First-principles data

CdCu2S2Se2Si (C2) | DFT (r2SCAN) | bulk modulus 74 GPa
Ti8Nb (P6/mmm) | r2SCAN+rVV10 | bulk modulus 115 GPa